Simulation summary

CCHCHC* + O* → CCHCC* + OH* on Rh(211); rev-vdW-DF2 (remark: not checked against measurements); reaction energy at infinite separation of the adsorbed species 0.46 eV